DFT results

Within MACE-MPA-0 (machine-learned potential), PtNiCu3 (space group Imm2) (remark: without LO-TO splitting) is found to have a highest optical phonon frequency at Γ of 226 1/cm. L21 TiPd$_{2}$In was studied in PET-OMat-S (machine-learned potential) (remark: without LO-TO splitting), where its highest optical phonon frequency at Γ equals 173 1/cm. TiTa2Mo (space group Immm) was studied in PBEsol (remark: without LO-TO splitting), where its highest optical phonon frequency at Γ equals 229 1/cm. SrPdP (space group No. 194) was studied in PET-MAD-S 1.6 (machine-learned potential) (remark: without LO-TO splitting), where its highest optical phonon frequency at Γ equals 283 1/cm. Ta$_{3}$Pd (space group No. 65) was studied in PBEsol (remark: without LO-TO splitting), where its highest optical phonon frequency at Γ equals 185 1/cm. Fe4PtNi (space group Pmmm) was studied in PET-OMat-S (machine-learned potential) (remark: doubtful: it relaxed to a cell whose proportions differ from the given one's by over 8%; without LO-TO splitting), where its highest optical phonon frequency at Γ equals 260 1/cm. MnCo$_{8}$ (space group No. 139) was studied in PBEsol (remark: without LO-TO splitting), where its highest optical phonon frequency at Γ equals 277 1/cm. Within PBEsol, TiTaMoAl (space group No. 99) (remark: without LO-TO splitting) is found to have a highest optical phonon frequency at Γ of 313 1/cm. Within MACE-MPA-0 (machine-learned potential), CsAcSSe (space group R3m) (remark: without LO-TO splitting) is found to have a highest optical phonon frequency at Γ of 192 1/cm. Within PBEsol, Hf$_{5}$TaRu$_{6}$ (space group No. 71) (remark: without LO-TO splitting) is found to have a highest optical phonon frequency at Γ of 212 1/cm. MgCd4SeTe4 (space group Cm) was studied in PBEsol (remark: without LO-TO splitting), where its highest optical phonon frequency at Γ equals 261 1/cm. Within PBEsol, RhNi4Al5 (space group P4/mmm) (remark: without LO-TO splitting) is found to have a highest optical phonon frequency at Γ of 384 1/cm. Within SevenNet-0 (machine-learned potential), YAuSi (space group No. 62) (remark: without LO-TO splitting) is found to have a highest optical phonon frequency at Γ of 284 1/cm. Within PBEsol, HfZrSn (space group No. 62) (remark: without LO-TO splitting) is found to have a highest optical phonon frequency at Γ of 204 1/cm. Within rVV10, CrAlSe$_{3}$ (space group No. 11) (remark: without LO-TO splitting) is found to have a highest optical phonon frequency at Γ of 390 1/cm. ScRu4Sn6 (space group I-42m) was studied in PET-OMAD-S (machine-learned potential) (remark: without LO-TO splitting), where its highest optical phonon frequency at Γ equals 284 1/cm.